First-principles data

## HgSe in Pmn21, (100) surface, 9.8 Å film
HSE results
E_surf: -0.09 J m-2

## ordered ZrPdAgIn0.5Al0.5 in P-4m2, neutral aluminum-on-zirconium antisite (14-fold site), 32-atom cell, from the pure elements
r²SCAN results
energy of formation: 1.27 eV

## Nb3N in Pnma, hafnium atom occupying a niobium lattice site (14-fold site), 1 in 24
HSEsol results
density of states within about 0.4 eV of the Fermi energy: 0.365 states/eV per atom

## LiInSi2O6 in C2/c, (001) surface, 5.1 Å film
r²SCAN results
E_surf: 1.45 J m-2

## CaScPt2Al in I-4m2
r²SCAN results
density of states within about 0.4 eV of the Fermi energy: 0.527 states/eV per atom

## BaAuGa(001) surface in P213, 10.4 Å film
GGA-PBEsol results
vacuum work function: 2.93 eV

## ThNiSi(110) surface in I41md, 10.0 Å film
GGA-PBEsol results
density of states within about 0.2 eV of the Fermi energy: 0.969 states/eV per atom

## SrTa4O11 in P6322
optB86b-vdW results
remark: doubtful: it includes the strain energy of another functional's geometry
E_f: -3.17 eV per atom

## Ti2NbRu6Al3(10-10) surface in P-3m1, 3.7 Å film
r2SCAN+SOC results
vacuum work function: 4.26 eV

## Sr4HgPb2 in R-3m, (11-20) surface, 8.5 Å film
HSE results
electron affinity: 2.92 eV

## ordered Ga0.25Al0.75As in R3m, neutral aluminum vacancy (site 3 of 6), 48-atom cell, from the pure elements
DFT-LDA results
remark: doubtful: it includes the strain energy of another functional's geometry
energy of formation: 4.22 eV

## D022-TiNi3
MEAM (force field) results
bulk elastic modulus: 155 GPa

## SnSi2Ge3 in Pmm2, neutral silicon vacancy (next to 2 Si and 2 Sn), 24-atom cell
DFT-LDA results
calculated energy gap between occupied and unoccupied states: 0.000 eV

## Tl2ZrF6 in P-3m1, (10-10) surface, 21.0 Å film
HSE results
ionization energy: 8.07 eV

## SrCrF5 in C2/c, O substituting for F (site 3 of 3), 1 in 20
GGA-PBEsol results
total magnetization of the cell: 11 μB
largest on-site spin moment: 2.464 μB

## Fe3Pt2Ni3 in Pmmm, neutral iron vacancy (site 1 of 3), 32-atom cell, from the pure elements
SevenNet-l3i5 (machine-learned potential) results
energy of formation: 0.59 eV

## CaTiSb2(11-20) surface in R3m, 6.0 Å film
PET-OMat-S (machine-learned potential) results
E_surf: 0.66 J m-2

## TiCoAl in I4mm
r²SCAN results
a: 2.819 angstrom
c-axis length: 10.12 angstrom

## HfIn2 in P4/mmm, mercury atom occupying an indium lattice site, 1 in 16
rMS-RPBEl results
density of states within about 0.4 eV of the Fermi energy: 0.689 states/eV per atom

## SrAuBi(11-20) surface in P-6m2, 7.2 Å film
r²SCAN results
density of states within about 0.2 eV of the Fermi energy: 0.249 states/eV per atom

## Sc3ZrGe2C2 in P3m1, hafnium atom occupying a zirconium lattice site, 1 in 4
r2SCAN+SOC results
density of states within about 0.4 eV of the Fermi energy: 0.263 states/eV per atom

## ordered Hf0.5Zr1.5TaWSi2 in Pm
TM results
remark: doubtful: it includes the strain energy of another functional's geometry
mixing energy relative to Hf2TaWSi2 and Zr2TaWSi2 in the Pmn21 structure: 0.369 meV/atom

## TaNi3 in P63/mmc, neutral Ni vacancy, 24-atom cell
GGA-PBEsol results
density of states within about 0.4 eV of the Fermi energy: 0.567 states/eV per atom

## PNO in I212121, neutral N vacancy, 48-atom cell
GGA-PBEsol results
calculated largest Eg near the Fermi energy: 2.349 eV
calculated energy gap between occupied and unoccupied states: 0.541 eV

## In7GaP7Sb in Cm, neutral In-on-P antisite (site 1 of 7), 32-atom cell, from the pure elements
HSE results
remark: doubtful: it includes the strain energy of another functional's geometry
energy of formation: 2.69 eV

## Zr2PdAl, (110) thin film, about 11 Å thick, with Ga for the outermost Al
GGA-PBEsol results
density of states within about 0.2 eV of the Fermi energy: 0.834 states/eV per atom

## Pd9Al2Bi in P4/mmm, nickel atom occupying a palladium lattice site (site 1 of 4), 1 in 36
GGA-PBEsol results
density of states within about 0.4 eV of the Fermi energy: 0.582 states/eV per atom

## Li2RaSnSe4 in I-42m
PET-MAD-S 1.6 (machine-learned potential) results
elastic stiffness constant C44: 15.25 GPa
polycrystalline Poisson's ratio ν (Hill average): 0.328
polycrystalline longitudinal elastic wave velocity vl: 3.392 km s⁻¹
shear sound speed (polycrystalline): 1.717 km s⁻¹
θD from elastic constants: 186.9 K

## CrSeI in P21/m
TM results
remark: doubtful: it includes the strain energy of another functional's geometry
E_f: -0.63 eV per atom

## γ-PdCl2 in P21/c, two-dimensional crystal, 2 layers
r2SCAN+rVV10 results
directionally averaged hole effective mass (harmonic mean): 1.274 mₑ

## Li2CuSn2 in I41/amd
PET-OMat-S (machine-learned potential) results
E_f: -0.31 eV per atom

## Ta4Ga2C(100) surface in Pbam, 10.8 Å film
GGA-PBEsol results
density of states within about 0.2 eV of the Fermi energy: 0.706 states/eV per atom